1. MgSiAsP (space group I212121), interstitial Pd: the study of a defect (r²SCAN, against HSE06's band edges) defect formation energy E_f (E_F at midgap, most favorable chemical potentials) 1.60 eV, formation energy of the interstitial with the Fermi level at midgap, referenced to the pure element 0.70 eV
2. Ag2CdSiS4 (space group Pmn21), interstitial Zn: the study of a defect (r²SCAN, against HSE06's band edges) defect formation energy E_f (E_F at midgap, most favorable chemical potentials) 2.81 eV, formation energy of the interstitial with the Fermi level at midgap, referenced to the pure element 1.50 eV
3. y-Y₂Si₂O₇, interstitial H atom (Hᵢ): the study of a defect (r²SCAN, against HSE06's band edges) defect formation energy E_f (E_F at midgap, most favorable chemical potentials) 1.41 eV
4. MgZnSe₂ (space group Pmn2₁, No. 31), Li substituting for Mg (LiMg): the study of a defect (r²SCAN+rVV10, against HSE06's band edges, with one trapped carrier's self-interaction removed) defect formation energy E_f (E_F at midgap, most favorable chemical potentials) 0.07 eV
5. Pb2Ti3O8 (space group C2/m), interstitial H: the study of a defect (r²SCAN+rVV10, against HSE06's band edges) defect formation energy E_f (E_F at midgap, most favorable chemical potentials) 0.61 eV
6. CaO₃ (space group Aea2, No. 41), N substituting for O (NO): the study of a defect (r²SCAN, against HSE06's band edges) defect formation energy E_f (E_F at midgap, most favorable chemical potentials) 1.03 eV, mid-gap defect formation energy minimised over sites and allowed chemical potentials 1.03 eV
7. calcium ferrite-type SrIn₂O₄, Ag substituting for In (AgIn): the study of a defect (r²SCAN, against HSE06's band edges) defect formation energy E_f (E_F at midgap, most favorable chemical potentials) 1.73 eV
8. InGa₃N₄ (space group Cm, No. 8), Ca substituting for In (CaIn): the study of a defect (r²SCAN, against HSE06's band edges, with one trapped carrier's self-interaction removed) defect formation energy E_f (E_F at midgap, most favorable chemical potentials) 2.65 eV
9. zinc-blende BP, Os substituting for B (OsB): the study of a defect (r²SCAN, against HSE06's band edges) defect formation energy E_f (E_F at midgap, most favorable chemical potentials) 3.69 eV
10. C₂F₄ (space group P2₁/c, No. 14), interstitial H atom (Hᵢ): the study of a defect (r²SCAN+rVV10, against HSE06's band edges) defect formation energy E_f (E_F at midgap, most favorable chemical potentials) 0.18 eV
11. β-InSe, interstitial C atom (Cᵢ): the study of a defect (r²SCAN+rVV10, against HSE06's band edges) defect formation energy E_f (E_F at midgap, most favorable chemical potentials) 4.62 eV, formation energy of the interstitial with the Fermi level at midgap, referenced to the pure element 4.62 eV
12. beta-FeP₄, interstitial N atom (Nᵢ): the study of a defect (r²SCAN, against HSE06's band edges) defect formation energy E_f (E_F at midgap, most favorable chemical potentials) 3.26 eV, formation energy of the interstitial with the Fermi level at midgap, referenced to the pure element 2.23 eV
13. BeCdGe₂As₄ (space group I4̄, No. 82), native Be interstitial (Beᵢ): the study of a defect (r²SCAN, against HSE06's band edges) defect formation energy E_f (E_F at midgap, most favorable chemical potentials) 2.36 eV, formation energy of the interstitial with the Fermi level at midgap, referenced to the pure element 1.84 eV
14. PtSi₆₄ (space group R3̄m, No. 166), interstitial Ag atom (Agᵢ): the study of a defect (r²SCAN, against HSE06's band edges) defect formation energy E_f (E_F at midgap, most favorable chemical potentials) 1.87 eV, formation energy of the interstitial with the Fermi level at midgap, referenced to the pure element 1.87 eV
15. Zn₂Ge₃O₈ (space group P4₃32, No. 212), Ga substituting for Ge (GaGe): the study of a defect (r²SCAN, against HSE06's band edges, with one trapped carrier's self-interaction removed) defect formation energy E_f (E_F at midgap, most favorable chemical potentials) 1.17 eV
16. Sb₈Se₉S₃ (space group P1̄, No. 2), Fe substituting for Sb (FeSb): the study of a defect (r²SCAN+rVV10, against HSE06's band edges) defect formation energy E_f (E_F at midgap, most favorable chemical potentials) 0.99 eV
17. 3R-MoSe₂, Ta substituting for Mo (TaMo): the study of a defect (r²SCAN+rVV10, against HSE06's band edges) defect formation energy E_f (E_F at midgap, most favorable chemical potentials) -0.35 eV, mid-gap defect formation energy minimised over sites and allowed chemical potentials -0.35 eV
18. Sr₄Bi₂O (space group I4mm, No. 107), interstitial Ag atom (Agᵢ): the study of a defect (r²SCAN+rVV10, against HSE06's band edges) defect formation energy E_f (E_F at midgap, most favorable chemical potentials) 0.71 eV, formation energy of the interstitial with the Fermi level at midgap, referenced to the pure element 0.71 eV
19. NaBaSn (space group Imm2, No. 44), interstitial Cu atom (Cuᵢ): the study of a defect (r²SCAN, against HSE06's band edges) defect formation energy E_f (E_F at midgap, most favorable chemical potentials) 0.68 eV, formation energy of the interstitial with the Fermi level at midgap, referenced to the pure element 0.68 eV
20. orthorhombic antiperovskite Ca₃GeO (space group Pnma, No. 62), As substituting for Ge (AsGe): the study of a defect (r²SCAN, against HSE06's band edges) defect formation energy E_f (E_F at midgap, most favorable chemical potentials) 0.29 eV, mid-gap defect formation energy minimised over sites and allowed chemical potentials 0.29 eV
21. MgCd2ZnSe4 (space group I-4), Li on Zn's site: the study of a defect (r²SCAN+rVV10, against HSE06's band edges) defect formation energy E_f (E_F at midgap, most favorable chemical potentials) 0.32 eV, mid-gap defect formation energy minimised over sites and allowed chemical potentials 0.32 eV
22. Cu₂CdSnSeS₃ (space group Cm, No. 8), interstitial Co atom (Coᵢ): the study of a defect (r²SCAN, against HSE06's band edges) defect formation energy E_f (E_F at midgap, most favorable chemical potentials) 1.76 eV, formation energy of the interstitial with the Fermi level at midgap, referenced to the pure element 1.51 eV
23. Sb₂Se₂S (space group R3̄m, No. 166), Zr substituting for Sb (ZrSb): the study of a defect (r²SCAN+rVV10, against HSE06's band edges) defect formation energy E_f (E_F at midgap, most favorable chemical potentials) 0.23 eV
24. wurtzite GaN (space group P6₃mc, No. 186), Cu substituting for Ga (CuGa): the study of a defect (r²SCAN, against HSE06's band edges) defect formation energy E_f (E_F at midgap, most favorable chemical potentials) 3.91 eV
25. Cu2InGaTe2Se2 (space group C2), interstitial Ca: the study of a defect (r²SCAN+rVV10, against HSE06's band edges) defect formation energy E_f (E_F at midgap, most favorable chemical potentials) 2.80 eV, formation energy of the interstitial with the Fermi level at midgap, referenced to the pure element -0.99 eV
26. cubic Na₃PSe₄ (space group I4̄3m, No. 217), As substituting for Se (AsSe): the study of a defect (r²SCAN+rVV10, against HSE06's band edges, with one trapped carrier's self-interaction removed) defect formation energy E_f (E_F at midgap, most favorable chemical potentials) 1.31 eV
27. B4 ZnO, interstitial S atom (Sᵢ): the study of a defect (r²SCAN, against HSE06's band edges) defect formation energy E_f (E_F at midgap, most favorable chemical potentials) 3.87 eV, formation energy of the interstitial with the Fermi level at midgap, referenced to the pure element 3.32 eV
28. Ba₂Cu₂S₃ (space group C2/m, No. 12), interstitial Ni atom (Niᵢ): the study of a defect (r²SCAN+rVV10, against HSE06's band edges) defect formation energy E_f (E_F at midgap, most favorable chemical potentials) 1.36 eV, formation energy of the interstitial with the Fermi level at midgap, referenced to the pure element 1.17 eV
29. zircon-type DyAsO₄, Ge substituting for As (GeAs): the study of a defect (r²SCAN, against HSE06's band edges, with one trapped carrier's self-interaction removed) defect formation energy E_f (E_F at midgap, most favorable chemical potentials) 0.41 eV
30. Cd₇ZnTe₈ (space group F4̄3m, No. 216), Sn substituting for Te (SnTe): the study of a defect (r²SCAN+rVV10, against HSE06's band edges, with one trapped carrier's self-interaction removed) defect formation energy E_f (E_F at midgap, most favorable chemical potentials) 1.83 eV, mid-gap defect formation energy minimised over sites and allowed chemical potentials 1.83 eV
31. Ca₂Ge₇O₁₆ (space group P4̄b2, No. 117), Na substituting for Ca (NaCa): the study of a defect (r²SCAN, against HSE06's band edges, with one trapped carrier's self-interaction removed) defect formation energy E_f (E_F at midgap, most favorable chemical potentials) 0.81 eV
32. W(N₃)₆ (space group P3̄, No. 147), interstitial H atom (Hᵢ): the study of a defect (r²SCAN+rVV10, against HSE06's band edges) defect formation energy E_f (E_F at midgap, most favorable chemical potentials) 0.35 eV